With rev-vdW-DF2//r²SCAN+rVV10, we obtain for the reaction P (adatom) + As (top layer) → P (top layer) + As (adatom) (incorporation of an adatom) on clean InAs(110) (1.57 nm² cell) (remark: not checked against measurements) an incorporation energy E_inc, negative for favourable incorporation of -0.02 eV.

With HSE06-D3(BJ)//r²SCAN+rVV10, we obtain for the reaction Pb (adatom) + Si (top layer) → Pb (top layer) + Si (adatom) (incorporation of an adatom) on clean silicon (001) 2×1 surface under an equibiaxial in-plane strain of +3.0% (cell cross-section 2.51 nm² parallel to the surface) (remark: not checked against measurements) an incorporation energy E_inc, negative for favourable incorporation of 0.17 eV.

With rev-vdW-DF2//r²SCAN+rVV10, we obtain for the reaction Be (adatom) + Al (top layer) → Be (top layer) + Al (adatom) (incorporation of an adatom) on clean (110) surface of AlAs (calculated in a cell of 1.36 square nanometers) (remark: not checked against measurements) an E_inc, negative when favourable of -0.93 eV.